Pb2Sn2HgSe5 in #8 | LAK (remark: doubtful) | hole conductivity effective mass (directional harmonic mean): 0.232 m0
Cd4HgSe2Te3 in #44 | BEEF-vdW | cell volume per atom: 34.7 Å³ per atom
B2AsSb in R3m, -3% uniaxial strain along [1-100] | HSE12s | theoretical min. direct gap: 2.107 eV
Ti2RuPdGa2 in #187, at p = 12 GPa | HSE06 | DOS within ~0.2 eV of EF: 0.428 states/eV per atom
Cs2Li4AsSb in #25 | TASK (remark: doubtful) | hole conductivity effective mass (directional harmonic mean): 0.519 m0
Ti2Zn in #189 | HSE06 (remark: doubtful: it relaxed to a cell whose proportions differ from the given one's by over 8%) | DOS within ~0.2 eV of EF: 0.509 states/eV per atom | Voigt–Reuss–Hill shear modulus: 62.53 GPa | aggregate Young's modulus Y (VRH): 158.5 GPa | elastic constant C11: 182.6 GPa | elastic constant C12: 66.25 GPa | elastic constant C13: 79.77 GPa
CdI2-type hafnium diselenide, (0001) plane strained biaxially by +1.5% | rev-vdW-DF2 | ΔE vs. the undeformed cell: 3.928 meV/atom | mean biaxial stress (tension positive): 1.942 GPa
MoMnFeAl in #99, (100) plane strained biaxially by +2.4% | LDA | cell volume per atom: 12.3 Å³ per atom